* Rb<sub>2</sub>SrCdAs<sub>2</sub> (space group P-4m2, no. 115), indium substituting for cadmium, 1 in every 4 substituted: SOGGA (remark: doubtful: it includes the strain energy of another functional's geometry) ΔE<sub>sub</sub> 0.29 eV
* W, substitutional cadmium atom, 1 in every 32 substituted: AM05 (remark: doubtful: it includes the strain energy of another functional's geometry) ΔE<sub>sub</sub> 2.19 eV
* anti-CdI2-type Ti2O (space group P-3m1), H substituting for O, 1 in 9: r2SCAN+D3(BJ) ΔE<sub>sub</sub> 5.25 eV
* CoAu<sub>2</sub>CuSn<sub>4</sub> (space group P2/m, no. 10), platinum substituting for copper, 1 in every 4 substituted: r2SCAN+rVV10 ΔE<sub>sub</sub> -1.10 eV
* SiO<sub>2</sub> (space group P1, no. 1), iron substituting for silicon (site 4 of 4), 1 in every 8 substituted: DFT (LDA) (remark: doubtful: it includes the strain energy of another functional's geometry) ΔE<sub>sub</sub> 6.70 eV
* Ga<sub>5</sub>Al<sub>3</sub>N<sub>6</sub>As<sub>2</sub> (space group P3m1, no. 156), germanium substituting for arsenic (next to 4 Ga), 1 in every 6 substituted: DFT-PBEsol (remark: doubtful) ΔE<sub>sub</sub> 0.07 eV
* Sc<sub>3</sub>As<sub>2</sub>Se (space group C2/m, no. 12), tin substituting for arsenic, 1 in every 10 substituted: MACE-MPA-0 (machine-learned potential) ΔE<sub>sub</sub> 2.13 eV
* 6R-TaS<sub>2</sub>, palladium substituting for tantalum (site 1 of 2), 1 in every 8 substituted: r2SCAN+SOC (remark: doubtful: it includes the strain energy of another functional's geometry) ΔE<sub>sub</sub> 3.13 eV